Crystal & Symmetry & Case & Method & Result \\
\hline
SrCaLi & P4/nmm & - & HSEsol & lowest Γ-point phonon frequency excluding acoustic modes (imaginary reported as negative) 62.60 cm⁻¹ \\
K$_{2}$AgSb & Cmcm & - & DFT-PBEsol & lowest Γ-point phonon frequency excluding acoustic modes (imaginary reported as negative) 56.98 cm⁻¹; average high-frequency dielectric constant 7.569; orientationally averaged refractive index in the long-wavelength limit 2.751 \\
chalcopyrite AgAlTe$_{2}$ & - & - & DFT-PBEsol & lowest Γ-point phonon frequency excluding acoustic modes (imaginary reported as negative) 31.77 cm⁻¹; lattice thermal conductivity at room temperature, averaged over x, y and z 2.401 W m-1 K-1; lattice thermal conductivity perpendicular to the c axis at room temperature 2.461 W m-1 K-1; lattice contribution to the c-axis thermal conductivity at room temperature 2.280 W m-1 K-1; isotopically pure lattice thermal conductivity κ$_{pure}$ at room temperature, averaged over x, y and z 2.414 W m-1 K-1 \\
Sc$_{4}$InN$_{5}$ & I4/m & - & DFT-r2SCAN & lowest Γ-point phonon frequency excluding acoustic modes (imaginary reported as negative) 170.8 cm⁻¹; lattice thermal conductivity at room temperature, averaged over x, y and z 15.17 W m-1 K-1; lattice thermal conductivity perpendicular to the c axis at room temperature 14.68 W m-1 K-1; lattice contribution to the c-axis thermal conductivity at room temperature 16.14 W m-1 K-1; isotopically pure lattice thermal conductivity κ$_{pure}$ at room temperature, averaged over x, y and z 15.18 W m-1 K-1 \\
ScNiCuAl & F$\bar{4}$3m & - & DFT-HSE06 & lowest Γ-point phonon frequency excluding acoustic modes (imaginary reported as negative) 91.60 cm⁻¹ \\
ZrTiTe$_{4}$ & P2/m & +1.8% [010]/[100] shear strain & rVV10 & lowest Γ-point phonon frequency excluding acoustic modes (imaginary reported as negative) 65.87 cm⁻¹ \\
Zn2SeTe & R3m & - & DFT-PBEsol & lowest Γ-point phonon frequency excluding acoustic modes (imaginary reported as negative) 44.92 cm⁻¹; lattice thermal conductivity at room temperature, averaged over x, y and z 11.59 W m-1 K-1; lattice thermal conductivity perpendicular to the c axis at room temperature 11.74 W m-1 K-1; lattice contribution to the c-axis thermal conductivity at room temperature 11.28 W m-1 K-1; isotopically pure lattice thermal conductivity κ$_{pure}$ at room temperature, averaged over x, y and z 12.06 W m-1 K-1 \\
TlGaSSe & C2/m & -1.5% strain applied along the [100] axis & rVV10 & lowest Γ-point phonon frequency excluding acoustic modes (imaginary reported as negative) 29.47 cm⁻¹ \\
BaCaNi & P21/m & -2% uniaxial strain along [100] & DFT-PBEsol & lowest Γ-point phonon frequency excluding acoustic modes (imaginary reported as negative) 51.37 cm⁻¹ \\
Rb$_{2}$MgI$_{3}$Cl & Immm & - & DFT-r2SCAN & lowest Γ-point phonon frequency excluding acoustic modes (imaginary reported as negative) 29.60 cm⁻¹; average high-frequency dielectric constant 3.032; orientationally averaged refractive index in the long-wavelength limit 1.741 \\
MoW$_{3}$ & Immm & ε$_{biax}$ = +2% in the (010) plane & DFT-PBEsol & lowest Γ-point phonon frequency excluding acoustic modes (imaginary reported as negative) 115.1 cm⁻¹ \\
PtIn2 & Fm-3m & - & WC & lowest Γ-point phonon frequency excluding acoustic modes (imaginary reported as negative) 132.4 cm⁻¹ \\
Al$_{3}$PAs$_{2}$ & I$\bar{4}$m2 & - & PET-OMat-S (machine-learned potential) & lowest Γ-point phonon frequency excluding acoustic modes (imaginary reported as negative) 89.85 cm⁻¹ \\
Sn$_{6}$STe$_{5}$ & P$\bar{3}$m1 & ε$_{biax}$ = -4.5% in the (10$\bar{1}$0) plane & N12 & lowest Γ-point phonon frequency excluding acoustic modes (imaginary reported as negative) -57.55 cm⁻¹ \\
Ra$_{2}$SeF$_{2}$ & I4/mmm & - & DFT-r2SCAN & lowest Γ-point phonon frequency excluding acoustic modes (imaginary reported as negative) 56.39 cm⁻¹; average high-frequency dielectric constant 3.757; orientationally averaged refractive index in the long-wavelength limit 1.938; refractive index difference n$_{e}$ − n$_{o}$ -0.123 \\
MgBe$_{2}$ZnSe$_{4}$ & P$\bar{4}$2m & - & PET-OMat-S (machine-learned potential) & lowest Γ-point phonon frequency excluding acoustic modes (imaginary reported as negative) 77.21 cm⁻¹ \\